ZnSnSbP [Cc] by DFT (r2SCAN) => total magnetic moment per atom 0.00 Bohr magnetons per atom
Cr1 O4 Ta1 [No. 65] by r2SCAN+U => maximum local moment m_max 2.45 μ_B, μ0M 0.00 T, energetic preference for ferromagnetism over the lowest-lying alternative ordering -6 meV per magnetic atom
Mo2 O6 W1 [No. 136] by r2SCAN+U+rVV10 => volume 11.8 Å³/atom
Al1 P1 Se1 Zn1 [No. 31] by r2SCAN+rVV10 => modulus of rigidity 40 GPa, Young's modulus E 102 GPa